Computed values

Formula & Case & Method & Remark & ⁷¹Ga NMR quadrupolar coupling parameter C_Q [MHz] & Quadrupole asymmetry parameter η \\
\hline
amorphous form of InGaZnO$_4$ & Ga atom (bonded to 4 O; to 6 O without the defect; 2.34 Å from the defect) at an O vacancy (charge +2; the missing O was bonded to 3 In and 1 Ga; nearest metals In at 2.1 Å, Ga at 2.3 Å, In at 2.5 Å, In at 3.0 Å and Ga at 3.3 Å) & r2SCAN meta-GGA & such values missed their lab check; a learned potential made the glass; includes a lasting rearrangement of the glass & -20.0 & 0.21 \\